Relaxed structures from a DFT study of N on Si's site near the interface of SiO2 on Si(001)

They can include metastable forms and reference structures, such as a clean host or a free molecule. Learned potentials proposed many of the starting structures, and made any amorphous part.

A periodic cell (H12NO172Si331, charge +1), relaxed in HSE06:
516
Lattice="12.1738 12.1738 0 -12.1738 12.1738 0 -0.3008 0.1299 29.8115" pbc="T T T"
O 0.931 8.387 0.011
O 0.934 20.501 0.045
Si -2.79 11.24 0.137
Si 9.359 11.243 0.122
O 5.877 6.119 0.185
O -8.347 13.511 0.226
O 3.853 13.572 0.249
O 6.016 18.242 0.152
Si 2.436 21.117 0.413
Si 2.441 8.872 0.489
O -1.768 10.04 0.494
Si -9.903 13.069 0.541
Si 7.109 10.549 0.647
Si -5.038 10.566 0.646
Si 2.308 13.101 0.564
Si 4.514 17.731 0.65
O -1.727 22.316 0.553
Si 4.415 5.508 0.68
Si -4.676 6.628 0.707
Si -0.377 7.647 0.73
Si -6.868 14.051 0.693
Si 5.337 14.102 0.722
Si -4.777 18.793 0.703
Si -0.481 19.854 0.666
Si -0.176 3.987 0.823
Si -0.255 16.068 0.768
Si -2.538 3.352 0.944
Si -2.603 15.439 0.921
O 9.794 12.545 0.958
O -2.252 12.427 1.081
Si -9.868 10.966 1.7
Si 2.393 10.973 1.691
Si 3.521 19.514 1.823
Si -1.3 9.401 1.943
Si -6.054 12.233 1.942
Si 6.139 12.254 1.944
Si 1.145 2.409 1.952
Si 3.224 7.079 2.01
Si -4.965 8.597 1.95
Si 7.087 8.572 1.962
Si 1.153 14.604 1.978
Si -3.771 17.133 2.037
Si -0.075 18.04 2
Si -1.298 21.596 1.975
Si -3.643 5.043 2.091
Si 0.283 5.91 2.135
Si -7.34 15.857 2.064
Si 4.879 15.926 2.086
Si -2.496 13.548 2.248
Si 9.669 13.591 2.208
N 1.886 6.211 2.967
Si 0.511 10.465 3.09
Si -6.851 8.019 3.246
Si -8.008 11.556 3.152
Si 4.204 11.573 3.174
Si 0.504 22.575 3.196
Si 2.936 3.115 3.309
Si 5.17 7.933 3.275
Si 8.965 9.083 3.344
Si 2.962 15.332 3.328
Si 1.769 18.816 3.264
Si -0.575 1.766 3.435
Si -1.74 5.602 3.422
Si -3.147 9.103 3.365
Si -4.37 12.864 3.449
Si 7.823 12.882 3.446
Si -5.537 16.45 3.41
Si 6.713 16.499 3.422
Si -1.937 17.726 3.388
Si -0.57 13.953 3.46
Si 2.296 5.093 4.363
Si -6.172 6.197 4.648
Si 5.994 6.176 4.645
Si -7.426 9.81 4.637
Si 4.758 9.804 4.633
Si -8.626 13.39 4.573
Si 3.566 13.411 4.574
Si 1.131 20.717 4.557
Si -1.289 3.667 4.685
Si -3.743 10.972 4.691
Si 8.439 10.973 4.677
Si -1.294 15.856 4.703
Si 2.376 17.101 4.729
Si -0.048 24.283 4.733
Si -2.506 7.352 4.77
Si 1.008 8.998 4.838
Si -0.043 12.108 4.779
Si -4.973 14.66 4.795
Si 7.216 14.676 4.791
Si -2.535 19.519 4.761
Si 0.567 4.407 5.905
Si 4.091 5.596 5.891
Si 2.981 9.235 6.049
Si -5.593 10.384 6.024
Si 6.597 10.376 6.018
Si -10.395 12.8 6.016
Si 1.797 12.816 6.031
Si -6.853 14.025 6.018
Si 5.344 14.029 6.028
Si 0.523 16.499 6.045
Si 4.21 17.72 6.044
Si -0.66 20.153 6.016
Si 2.928 21.341 5.982
Si -3.102 3.086 6.076
Si -4.366 6.75 6.066
Si -0.706 8.017 6.092
Si -1.933 11.576 6.069
Si 10.259 11.564 6.05
Si -3.114 15.26 6.079
Si -4.379 18.916 6.061
Si 1.166 2.536 7.285
Si -7.474 15.908 7.291
Si -3.742 4.914 7.409
Si -0.053 6.146 7.371
Si 3.55 7.356 7.367
Si -4.972 8.574 7.413
Si 7.205 8.567 7.407
Si -9.822 10.983 7.381
Si 2.35 11.043 7.445
Si -6.2 12.217 7.383
Si 5.99 12.211 7.377
Si -2.514 13.43 7.409
Si 9.673 13.418 7.389
Si 1.137 14.658 7.374
Si 4.779 15.868 7.384
Si -3.755 17.089 7.409
Si -0.083 18.323 7.388
Si 3.567 19.54 7.383
Si -1.298 21.938 7.416
Si -1.321 9.823 7.485
Si -0.659 1.91 8.686
Si 2.947 3.103 8.709
Si -1.897 5.539 8.729
Si 1.747 6.743 8.747
Si -8.01 11.587 8.746
Si -4.365 12.83 8.733
Si 7.828 12.826 8.728
Si -0.683 14.049 8.746
Si 2.958 15.271 8.739
Si -5.628 16.478 8.696
Si -1.912 17.706 8.743
Si 1.746 18.914 8.742
Si -6.787 7.948 8.77
Si 5.381 7.948 8.751
Si -3.159 9.161 8.801
Si 0.527 10.424 8.794
Si 4.194 11.607 8.776
Si 6.603 16.459 8.756
Si -3.133 21.327 8.768
Si 0.525 22.584 8.751
Si -0.07 0.095 10.076
Si -1.273 3.71 10.086
Si 2.368 4.91 10.099
Si -2.536 7.312 10.13
Si 1.12 8.561 10.098
Si -7.394 9.779 10.11
Si 4.783 9.773 10.111
Si -3.754 11.026 10.11
Si 8.435 11.01 10.09
Si -0.084 12.26 10.137
Si -8.622 13.444 10.07
Si 3.559 13.45 10.104
Si 7.232 14.644 10.106
Si -4.979 14.668 10.075
Si -1.286 15.883 10.103
Si 2.364 17.089 10.107
Si -6.2 18.277 10.113
Si 5.985 18.276 10.13
Si -2.542 19.488 10.128
Si 1.117 20.738 10.083
Si -3.109 3.117 11.449
Si 2.947 9.151 11.44
Si 6.611 10.407 11.45
Si 10.265 11.654 11.426
Si -6.796 14.038 11.429
Si 5.395 14.039 11.447
Si -3.14 15.297 11.438
Si -0.7 20.113 11.445
Si 2.942 21.322 11.431
Si 0.564 4.288 11.458
Si 4.163 5.508 11.506
Si -4.359 6.682 11.502
Si -0.701 7.939 11.455
Si -5.577 10.411 11.462
Si -1.928 11.646 11.46
Si -10.435 12.855 11.461
Si 1.744 12.856 11.489
Si 0.561 16.462 11.467
Si 4.164 17.679 11.512
Si -4.369 18.859 11.49
Si -9.849 10.977 12.745
Si -1.34 21.963 12.74
Si -0.038 6.11 12.797
Si 3.527 7.356 12.843
Si -4.989 8.557 12.773
Si 7.183 8.557 12.768
Si -1.347 9.781 12.759
Si 2.328 10.975 12.762
Si -6.189 12.244 12.816
Si 5.994 12.234 12.816
Si -2.517 13.496 12.806
Si 9.677 13.485 12.805
Si -7.377 15.825 12.837
Si 4.8 15.826 12.847
Si -0.041 18.29 12.797
Si 3.525 19.532 12.841
Si 1.181 2.495 12.878
Si -3.73 4.868 12.91
Si 1.179 14.676 12.893
Si -3.741 17.048 12.904
Si -6.804 7.985 14.147
Si 5.371 7.989 14.148
Si -3.19 9.208 14.104
Si 8.989 9.215 14.089
Si 0.496 10.332 14.079
Si -8.044 11.566 14.111
Si 4.139 11.566 14.118
Si 7.826 12.934 14.148
Si 0.499 22.505 14.07
Si -0.682 1.909 14.195
Si -1.819 5.514 14.174
Si 1.732 6.702 14.235
Si -4.359 12.937 14.153
Si -0.694 14.09 14.196
Si -1.827 17.694 14.168
Si 1.732 18.878 14.235
Si -9.13 15.196 14.276
Si 3.047 15.198 14.286
Si -5.606 16.407 14.27
Si 6.574 16.404 14.275
Si -2.458 7.41 15.411
Si -3.808 11.077 15.418
Si 8.368 11.075 15.415
Si -0.109 12.163 15.4
Si -2.46 19.592 15.405
Si -0.102 24.33 15.397
Si -6.203 6.173 15.475
Si 1.05 8.549 15.543
Si -7.405 9.793 15.52
Si 4.771 9.793 15.527
Si -6.203 18.35 15.475
Si 1.052 20.726 15.542
Si -1.251 3.714 15.625
Si 2.497 4.901 15.591
Si -8.59 13.279 15.613
Si 3.59 13.281 15.619
Si -1.259 15.898 15.622
Si 2.498 17.08 15.595
Si -5.039 14.576 15.744
Si 7.141 14.569 15.745
Si -4.234 6.601 16.629
Si -4.234 18.785 16.63
Si -1.895 11.436 16.706
Si 10.28 11.438 16.701
Si -9.337 9.353 16.804
Si 2.833 9.356 16.801
Si -5.739 10.93 16.751
Si 6.438 10.934 16.754
Si -10.402 12.273 16.788
Si 1.771 12.279 16.788
Si -3.288 3.564 16.876
Si 0.684 4.315 16.922
Si -0.926 8.458 16.866
Si -3.293 15.746 16.873
Si 0.677 16.498 16.918
Si -0.926 20.636 16.863
Si 4.303 5.58 16.999
Si -6.648 13.214 16.989
Si 5.528 13.217 17.002
Si 4.305 17.753 17.005
O -3.88 5.075 17.099
O -3.88 17.259 17.098
O -1.438 9.955 17.225
O -1.437 22.132 17.227
O -9.847 10.821 17.297
O 2.319 10.823 17.293
O 0.387 5.762 17.601
O 0.39 17.943 17.603
H -7.383 16.523 17.688
H 4.792 16.518 17.687
O -4.329 7.636 17.882
H -2.138 12.314 17.88
H 10.037 12.321 17.871
O -4.324 19.818 17.888
O 3.081 8.424 18.137
O -5.302 10.156 18.143
O 6.879 10.166 18.146
O 3.09 20.594 18.14
O 1.067 3.335 18.169
O -10.918 12.931 18.182
O 1.261 12.934 18.185
O 1.049 15.51 18.162
O -2.956 3.12 18.415
O -0.834 7.835 18.37
O -2.96 15.298 18.411
O -0.838 20.013 18.367
Si 4.151 7.304 18.642
Si 4.155 19.472 18.653
Si -0.474 6.342 18.835
Si -5.142 8.682 18.796
Si 7.029 8.69 18.797
Si -0.476 18.521 18.835
O 5.544 8.076 18.94
Si 1.585 2.076 19.035
O -1.813 5.472 18.997
O -6.626 8.069 18.96
Si 1.581 14.26 19.03
O -1.813 17.648 18.992
Si -7.572 13.479 19.209
Si 4.592 13.497 19.223
O -8.979 14.327 19.238
O 3.191 14.354 19.228
Si -2.511 4.149 19.596
Si -2.512 16.325 19.591
O -7.853 11.987 19.818
O 4.29 12.013 19.839
O 3.731 6.723 20.122
O 3.731 18.885 20.132
O 0.413 6.335 20.164
O -4.326 8.831 20.177
O 7.823 8.841 20.19
O -6.54 14.259 20.184
O 5.609 14.272 20.216
O 0.404 18.515 20.168
O 0.775 1.965 20.431
O 0.779 14.15 20.431
O -3.772 16.806 20.448
O -1.417 3.399 20.476
O -3.772 4.628 20.454
O -1.419 15.576 20.472
H -10.031 10.964 20.619
H 2.116 10.999 20.663
O -6.09 17.912 20.8
O 6.085 17.904 20.814
H 2.42 7.963 21.056
O -3.471 11.147 21.126
Si -8.705 11.368 21.08
Si 3.453 11.384 21.106
O -1.586 13.035 21.119
O -4.167 13.642 21.117
O 7.984 13.624 21.1
H 2.413 20.12 21.089
Si -0.642 2.189 21.176
O 8.715 11.139 21.164
O 10.579 13.044 21.152
Si -0.644 14.361 21.165
Si 4.708 6.354 21.385
Si 4.706 18.514 21.397
Si -4.905 4.911 21.542
Si -4.046 9.69 21.518
Si 8.116 9.687 21.537
Si -5.628 14.186 21.516
Si 6.538 14.183 21.535
Si -4.91 17.089 21.53
Si 0.548 6.967 21.639
O 1.72 8.069 21.705
O -7.951 10.101 21.741
O 4.217 10.098 21.717
Si -3.054 12.603 21.659
Si 9.104 12.61 21.674
Si 0.541 19.116 21.656
O 1.712 20.219 21.738
O -0.841 7.671 22.033
O -5.476 15.684 22.099
O 6.713 15.679 22.119
O -0.846 19.812 22.07
O -7.145 7.679 22.23
O 5.04 7.689 22.218
O -8.83 12.525 22.208
O 4.012 5.223 22.298
O -5.44 9.769 22.313
O 6.724 9.786 22.338
O 3.358 12.509 22.268
O 4.019 17.37 22.306
O -2.96 9.037 22.496
O -2.982 21.171 22.498
O 0.804 5.72 22.634
Si -6.925 9.232 22.621
Si 5.234 9.241 22.617
O -6.319 13.243 22.647
O 0.805 17.849 22.624
O -0.389 2.656 22.703
O 5.863 13.243 22.678
O -0.411 14.81 22.699
O -4.4 5.807 22.793
O -4.407 17.974 22.787
O -2.2 4.562 23.203
Si -1.77 8.239 23.205
Si -7.844 13.304 23.214
O -8.278 14.851 23.176
O -2.216 16.717 23.228
Si -1.793 20.388 23.225
O -3.095 12.674 23.276
O 9.028 12.72 23.288
Si 4.347 13.284 23.275
O 3.901 14.83 23.252
Si 3.879 4.228 23.566
Si 3.894 16.394 23.592
Si -1.154 3.512 23.842
Si -1.165 15.662 23.849
Si -3.203 5.642 23.866
Si -3.227 17.798 23.877
O -2.425 7.035 24.074
O -2.447 19.188 24.099
Si 1.093 5.327 24.162
O -0.872 9.136 24.218
O -7.129 9.4 24.228
O 4.986 9.402 24.219
Si 1.089 17.474 24.159
O -0.92 21.302 24.24
O 2.462 4.508 24.266
O 2.479 16.693 24.292
O -0.823 12.397 24.484
O 11.295 12.391 24.471
Si -2.282 13.076 24.601
Si 9.86 13.113 24.605
O -0.076 4.344 24.71
O -7.941 12.617 24.684
O 4.27 12.577 24.744
O -0.068 16.476 24.707
O -7.137 16.689 24.667
O 5.069 16.695 24.669
O -2.038 2.521 24.755
O -2.044 14.664 24.762
O 1.183 6.67 25.04
O 1.741 11.937 25.03
O -10.485 11.97 24.969
O 1.133 18.828 25.021
O 4.787 7.04 25.182
O 4.829 19.216 25.194
O -3.733 5.125 25.294
O -3.785 17.282 25.294
Si -6.715 8.494 25.508
Si 5.423 8.491 25.488
O 7.047 8.489 25.648
Si -11.959 12.125 25.613
Si 0.256 12.125 25.64
O -5.097 8.463 25.712
Si -0.978 9.355 25.826
Si 3.12 12.227 25.836
Si -9.096 12.261 25.76
Si -1.005 21.519 25.849
Si 4.927 5.59 25.87
O -3.066 12.569 25.899
O 9.081 12.641 25.918
Si 4.979 17.767 25.876
O -2.568 9.411 26.077
O -2.592 21.558 26.14
O -0.233 10.719 26.314
O -0.254 22.894 26.302
Si 1.123 7.354 26.496
Si 1.129 19.528 26.471
O 2.266 20.678 26.5
O 0.306 1.276 26.582
O -0.311 8.104 26.629
O 2.252 8.508 26.594
Si 8.061 9.269 26.648
O 0.352 13.456 26.602
O -0.299 20.283 26.642
Si -4.046 9.235 26.676
O -8.873 10.993 26.73
O -9.274 13.55 26.732
Si -4.381 5.055 26.762
O 3.663 5.197 26.776
O 7.466 10.77 26.81
O 2.945 13.538 26.779
Si -4.432 17.243 26.763
O 3.718 17.368 26.782
O -5.915 17.871 26.764
O 6.315 17.874 26.765
O -7.362 8.978 26.915
O 4.814 8.957 26.92
O -4.66 10.718 26.895
O 3.304 10.979 26.857
Si -3.845 12.079 27.202
Si 8.314 12.09 27.203
O -4.682 15.723 27.225
O 7.511 15.702 27.192
Si -8.866 9.472 27.262
Si 3.33 9.436 27.352
Si -10.627 14.069 27.46
Si 1.589 14.082 27.484
O 1.725 3.515 27.623
O 1.371 6.17 27.593
O 1.778 15.702 27.644
O 1.421 18.357 27.575
O -4.863 13.198 27.742
Si 2.458 4.966 27.813
O -3.413 5.844 27.803
O 7.362 13.212 27.85
Si 2.51 17.16 27.817
O -3.482 18.075 27.784
O -3.844 8.451 28.076
O -4.045 20.672 28.067
O 9.349 11.651 28.364
O -2.807 11.756 28.401
Si -4.864 14.663 28.415
Si 7.356 14.711 28.448
Si -3.371 7.102 28.85
O -9.199 9.383 28.848
Si -3.491 19.342 28.821
O -10.895 13.354 28.89
O 1.302 13.38 28.92
O 3.069 9.25 28.958
H -0.091 4.348 29.221
H -6.129 10.472 29.22
H 6.01 10.503 29.218
O -6.262 14.732 29.244
H -0.152 16.419 29.169
O 3.128 5.121 29.282
O 5.959 14.784 29.285
O 3.192 17.336 29.282
O -3.603 14.927 29.386
O 8.613 15.092 29.386
O -1.97 19.605 29.381
O -1.854 7.255 29.493
